Computed values

When the reaction C6H9* + H2O → BuCCH + OH* at a full inhibitor layer of 1-hexyne (bound by BuCCH → C6H9* + ½ H2; 6.3 per nm²) on bare Ru(0001) slab (10 Pa gas pressure, 1.57 nm² cell) is calculated with transition-state theory on rev-vdW-DF2//r2SCAN+rVV10 (remark: r2SCAN+rVV10 missed its lab check on layers' densities and losses; a higher saddle may lie on the way; a lower path may exist; other bonds change too), the log10 of the rate constant of the reverse reaction in s⁻¹ at 250 °C is 6.2.